First-principles data

Be2Au2Y (I4/mmm) / r²SCAN / ΔH_f: -0.47 eV/atom
MgCrO4 (Cmcm) / GGA-PBE / ΔH_f: -2.16 eV/atom [experiment: MgCrO4 (phase not stated): formation enthalpy = -321.1 kcal/mol, or -2.321 eV/atom (298 K)]
Fe2TiC (P4/nmm) / r2SCAN+rVV10 / ΔH_f: -0.41 eV/atom
HgBa2 (I4/mmm) / r²SCAN / ΔH_f: -0.43 eV/atom